First-principles data

We ran PET-OMat-S (machine-learned potential) on tetragonal Cs2SnClI5 [I4mm, #107] (at 1 GPa) (remark: without LO-TO splitting) and found that its highest-frequency Γ mode without LO–TO splitting is 246 cm^-1.
When an atomically thin sheet of TiSe2 is calculated with MACE-MPA-0 (machine-learned potential) (remark: without LO-TO splitting), the highest-frequency Γ mode without LO–TO splitting is 276 cm^-1.
We ran MACE-MPA-0 (machine-learned potential) on triclinic MgZrS3 [P1, #1] (remark: without LO-TO splitting) and found that its highest-frequency Γ mode without LO–TO splitting is 397 cm^-1.
When orthorhombic PbTiO3 [Amm2, #38] is calculated with DFT (PBE) (remark: without LO-TO splitting), the highest-frequency Γ mode without LO–TO splitting is 592 cm^-1. Measurements on PbTiO3 (tetragonal, P4mm) find a highest zone-centre phonon of 794 cm⁻¹ (single crystal, A1(LO3) mode, Raman).
We ran DFT (PBEsol) on rhombohedral GaBAsSb [R3m, #160] (remark: without LO-TO splitting) and found that its highest-frequency Γ mode without LO–TO splitting is 718 cm^-1.
We ran PET-OMAD-S (machine-learned potential) on Si2CGe [Pmm2] (remark: without LO-TO splitting) and found that its highest-frequency Γ mode without LO–TO splitting is 634 cm^-1.
We ran CHGNet 0.3.0 (machine-learned potential) on matlockite (PbFCl) [P4/nmm] (remark: without LO-TO splitting) and found that its highest-frequency Γ mode without LO–TO splitting is 217 cm^-1.
We ran DFT (PBEsol) on LiNbO2 [P63/mmc] (remark: without LO-TO splitting) and found that its highest-frequency Γ mode without LO–TO splitting is 704 cm^-1.